Calculated properties

ZnSn3O4 (P4mm) by PBE+D3(BJ) => harmonic average of the effective mass of holes over crystal directions 0.917 m₀
Sn2BiTaO6 (I4/m) by LDA => harmonic average of the effective mass of holes over crystal directions 0.456 m₀